GeIrMnTi(110) surface (F4̄3m, no. 216), 4.2 Å film by PBEsol+SOC (remark: doubtful) => max. atomic spin moment ms 2.380 μ_B, highest atom-resolved orbital moment mL in absolute value 0.046 μ_B
Ba2LaRuS5O (I4mm) by HISS (remark: not the ground state) => max. atomic spin moment ms 1.778 μ_B
FeLiO₄Si (Pc, no. 7) by DFT-PBEsol => max. atomic spin moment ms 3.712 μ_B
Bi₂Rh₃S₂ (R3̄m, no. 166), Mn_Rh, 1 in 12 by HSEsol => max. atomic spin moment ms 3.968 μ_B